{"compound": "orthorhombic Au3In", "space_group": "Pmmn", "system": "-2% uniaxial strain parallel to [001]", "method": "PBEsol", "lowest optical phonon frequency at Γ (imaginary shown as negative) [1/cm]": 50.58}
{"compound": "tetragonal CsNaOsO4", "space_group": "I-4", "system": "-1.5% biaxial strain parallel to (100)", "method": "r2SCAN", "lowest optical phonon frequency at Γ (imaginary shown as negative) [1/cm]": 72.50, "average electronic part of the relative permittivity": 2.483, "orientationally averaged refractive index in the long-wavelength limit": 1.576}
{"compound": "orthorhombic CoB", "space_group": "Pnma", "system": "-3% biaxial strain parallel to (010)", "method": "HSE06", "theoretical energy band gap [eV]": 0.00, "expt.": "unstrained CoB (Pnma): band gap = 0 eV (a metal, no gap)"}
{"compound": "rhombohedral SrCdSSe", "space_group": "R3m", "method": "PBEsol", "elastic modulus C33 [GPa]": 86.51, "elastic modulus C44 [GPa]": 23.98, "Poisson's ratio ν_H in the Hill approximation": 0.339, "v_L (polycrystal) [km s⁻¹]": 4.080, "polycrystalline transverse sound velocity [km s⁻¹]": 2.012, "Debye temperature (elastic) [K]": 232.2}
{"compound": "Sc2HfIn3", "space_group": "P4/mmm", "method": "HSE06", "formation energy per atom [eV atom⁻¹]": -0.41}
{"compound": "α-Zn2V2O7", "space_group": "C2/c", "system": "-0.5% uniaxial strain along [001]", "method": "HSE06", "theoretical E_g (direct) [eV]": 4.357, "ΔE vs. the undeformed cell [meV/atom]": 0.135, "tension-positive uniaxial stress [GPa]": -0.634}
{"compound": "cubic AgSn2", "space_group": "Fm-3m", "method": "MS-B86bl", "mean atomic volume [Å³/atom]": 25.3}
{"compound": "tetragonal Mg2AuSn", "space_group": "P4/mmm", "method": "r2SCAN", "out-of-plane (c-axis) ρλ product [10⁻¹⁶ Ω m²]": 10.75}
{"compound": "tetragonal HfLiNi", "space_group": "I4mm", "method": "r2SCAN", "theoretical energy band gap [eV]": 0.00}
{"compound": "trigonal CsNaCrCl6", "space_group": "P312", "system": "using the CsNaMoCl6 cell parameters", "method": "LDA+U", "theoretical energy band gap [eV]": 0.00}
{"compound": "tetragonal Ba2InO4", "space_group": "I4/mmm", "method": "r2SCAN", "formation energy per atom [eV atom⁻¹]": -2.26}
{"compound": "monoclinic MgAgAl4", "space_group": "C2/m", "system": "+1.6% biaxial strain parallel to (001)", "method": "PET-OMat-S (machine-learned potential)", "ΔE vs. the undeformed cell [meV/atom]": 1.946, "direction-averaged in-plane stress σ_ip (positive for tension) [GPa]": 1.077}
{"compound": "hexagonal Ag2B", "space_group": "P63/mmc", "method": "AM05", "mean atomic volume [Å³/atom]": 13.8}
{"compound": "orthorhombic TaNbWC3", "space_group": "Fmm2", "method": "MACE-MPA-0 (machine-learned potential)", "mean atomic volume [Å³/atom]": 11.1}
{"compound": "trigonal HfTi2Te6", "space_group": "P-31m", "system": "-3% biaxial strain parallel to (0001)", "method": "r2SCAN+D3(BJ)", "lowest optical phonon frequency at Γ (imaginary shown as negative) [1/cm]": 72.55}
{"compound": "monoclinic AgAlSeTe", "space_group": "Cc", "method": "r2SCAN+SOC", "mean atomic volume [Å³/atom]": 27.6}
{"compound": "trigonal SrGeV2O8", "space_group": "P-3", "method": "PBEsol", "average electronic part of the relative permittivity": 3.914, "orientationally averaged refractive index in the long-wavelength limit": 1.978, "extraordinary minus ordinary refractive index": -0.082, "lowest optical phonon frequency at Γ (imaginary shown as negative) [1/cm]": 52.47}
{"compound": "monoclinic BiSeBr", "space_group": "P21/m", "method": "rVV10", "lowest optical phonon frequency at Γ (imaginary shown as negative) [1/cm]": 27.06}
{"compound": "cubic BaSr3Pd", "space_group": "Pm-3m", "method": "PBEsol", "mean atomic volume [Å³/atom]": 43.9}
{"compound": "Ir2Ni", "space_group": "P-3m1", "method": "HSE06", "lowest optical phonon frequency at Γ (imaginary shown as negative) [1/cm]": 95.41}
{"compound": "Tl2SBr3Cl3", "space_group": "Fmm2", "method": "LC-ωPBE", "G_VRH [GPa]": 8.16, "Young's modulus (Voigt–Reuss–Hill average) [GPa]": 20.54, "highest zone-center phonon frequency of the computed cell [1/cm]": 327.8, "Poisson's ratio ν_H in the Hill approximation": 0.258, "v_L (polycrystal) [km s⁻¹]": 2.223, "polycrystalline transverse sound velocity [km s⁻¹]": 1.269}
{"compound": "orthorhombic CsLiTe", "space_group": "Pnma", "method": "r2SCAN", "formation energy per atom [eV atom⁻¹]": -1.24}
{"compound": "tetragonal Rb2MnCl4Br2", "space_group": "I4/mmm", "method": "PBEsol+U", "maximum site-projected spin moment [Bohr magnetons]": 3.523}
{"compound": "alpha-quartz GeO2", "space_group": "P3121", "method": "GW (G0W0@r2SCAN)", "theoretical E_g (direct) [eV]": 6.576, "expt.": "band gap = 6.6 eV (hexagonal, quartz type)"}